{"formula": "AgPtO2", "sg": "P2/m", "xc": "r2SCAN with HSE06 band edges", "p-type doping limit above the VBM [eV]": -0.12, "n-type Fermi-level limit below the conduction band edge [eV]": 0.40}
{"formula": "Y2Cu(SO4)2(TeO3)2", "sg": "P-1", "case": "Vac_S⁰ center, S-rich growth conditions", "xc": "r2SCAN", "ΔEf [eV]": 8.71}